## monoclinic hafnium oxide, point defect B<sub>Hf</sub>, charge +1, spin 1, about C1 symmetry, nucleus: Hf with 7 O at 2.02 to 2.34 Å, 4.03 Å from the atom with the most spin
r2SCAN on HSE06 geometries results
remark: a lower, rearranged state exists; the isotropic part lacks core polarization
Hf-177 isotropic HFCC: -15.1 MHz
axial part (A∥ − A<sub>iso</sub>)/2 of the ¹⁷⁷Hf hyperfine tensor: 0.60 MHz